LaAlO3 (lanthanum aluminium oxide) (No. 140), free carriers (electrons) by r2SCAN with spin–orbit coupling => maximum power factor divided by relaxation time at 300 K 3.1 ×10¹⁰ W/(m K² s), maximum power factor divided by relaxation time at 600 K 8.2 ×10¹⁰ W/(m K² s), maximum power factor divided by relaxation time at 900 K 14 ×10¹⁰ W/(m K² s)
eta-Nb3Fe3N (Fd-3m) by r2SCAN => average frequency weighted by the Nb partial VDOS 180 cm-1, average frequency weighted by the Fe partial VDOS 221 cm-1, average frequency weighted by the N partial VDOS 531 cm-1